{"formula": "an extra F atom in amorphous Ru37Ta37N26", "case": "mean over cells, most stable site half filled in equilibrium with ideal F2 gas", "xc": "RPBE on rescaled r2SCAN geometries", "remark": "not checked against measurements; a most stable site has a host atom moved to another place, and a lower one may have been missed; a learned potential made the glass", "log10 of the gas pressure in bar (25 °C)": -82.6, "log10 of the gas pressure in bar (100 °C)": -64.2, "log10 of the gas pressure in bar (400 °C)": -31.8}
{"formula": "additional H atom in a-Ru₃₇Ta₃₇N₂₆", "case": "energetically preferred site at half saturation, equilibrated with an ideal H₂ gas reservoir, averaged over cells", "xc": "RPBE on rescaled r2SCAN geometries", "remark": "not checked against measurements; a learned potential made the glass", "log10 of the gas pressure in bar (25 °C)": 3.2, "log10 of the gas pressure in bar (100 °C)": 3.9, "log10 of the gas pressure in bar (400 °C)": 5.3}